{"compound": "rhombohedral NbSSe", "space_group": "R3m, No. 160", "method": "PBE+D3(BJ)", "theoretical bandgap [eV]": 0.00}
{"compound": "Ta2MoWN4", "space_group": "P-6m2", "system": "1 + 1 superlattice", "method": "r2SCAN", "volume [Å3/atom]": 10.5}
{"compound": "orthorhombic AlGa3Sb2As2", "space_group": "Amm2, No. 38", "system": "1/1 SL", "method": "PBEsol", "volume [Å3/atom]": 25.7}
{"compound": "Ga2TeSe", "system": "sheet, two layers, parallel, Te over Se", "method": "LDA", "remark": "doubtful", "ionization potential (IP) [eV]": 5.65}
{"compound": "hexagonal tungsten sulfoselenide (WSeS)", "space_group": "P-6m2, No. 187", "system": "2/2 SL", "method": "PBE", "hole effective mass mh* harmonically averaged over directions [mₑ]": 0.709}
{"compound": "orthorhombic Al4V2ScHfSb4", "space_group": "C222, No. 21", "system": "2/2 SL", "method": "PBE", "average DOS within approximately ±0.4 eV of the Fermi level [states/eV per atom]": 0.536}
{"compound": "MoS2", "system": "sheet, two layers, turned 180°, S over Mo", "method": "HSE06", "E_vac − E_CBM [eV]": 4.09}
{"compound": "monoclinic Ni2Co2Si3Ge", "space_group": "Pm, No. 6", "system": "1/1 SL", "method": "PBE", "crystallographic density Dx [g/cm3]": 6.593, "mean NN distance [Å]": 2.293, "cell parameter a [Å]": 5.276, "lattice parameter b [Å]": 3.198, "unit cell dimension c [Å]": 5.853, "angle between the a and c axes of the conventional cell [degrees]": 90.08}
{"compound": "monoclinic Ni2RuPtGe4", "space_group": "Pm, No. 6", "method": "PBEsol", "remark": "doubtful: it relaxed to a cell whose proportions differ from the given one's by over 8%", "formation energy per atom [eV atom⁻¹]": -0.32}
{"compound": "manganese disulfide (MnS2)", "system": "sheet, bilayer, 0° twist, S atop Mn", "method": "PBE+D3(BJ)", "work function [eV]": 5.70}
{"compound": "tetragonal NbTaS2F4", "space_group": "P4/mmm, No. 123", "system": "1/1 SL", "method": "r²SCAN+rVV10", "average DOS within approximately ±0.4 eV of the Fermi level [states/eV per atom]": 0.447}
{"compound": "orthorhombic SnCsClIBr", "space_group": "Pmmm, No. 47", "system": "1/1 SL", "method": "AM05", "volume [Å3/atom]": 39.9}
{"compound": "monoclinic SnPdAgCu", "space_group": "P21, No. 4", "system": "2/2 SL", "method": "PET-OMat-S (machine-learned potential)", "G_VRH [GPa]": 28.47, "isotropic Young's modulus in the Voigt–Reuss–Hill (VRH) scheme [GPa]": 78.37, "Poisson's ratio (Voigt–Reuss–Hill average)": 0.376, "polycrystalline longitudinal sound velocity [km s⁻¹]": 3.818, "transverse sound velocity vt of the polycrystalline aggregate [km s⁻¹]": 1.700, "elastic Debye temperature θD [K]": 223.4}
{"compound": "rhombohedral W3Ta", "space_group": "R-3m, No. 166", "method": "PBE", "volume [Å3/atom]": 16.5}
{"compound": "tungsten disulfide (WS2)", "system": "sheet, bilayer, 0° twist, S atop W", "method": "LDA", "remark": "doubtful", "E_vac − E_CBM [eV]": 4.16}
{"compound": "trigonal AuCu2Ag", "space_group": "P3m1, No. 156", "method": "LAK", "remark": "doubtful: it includes the strain energy of another functional's geometry", "formation energy per atom [eV atom⁻¹]": 0.13}